Computed values

* Cs2TlCl3 in Immm, -1.5% biaxial strain in the (001) plane: PBEsol strain energy per atom 1.468 meV/atom, mean in-plane stress σ∥ (positive = tensile) -0.426 GPa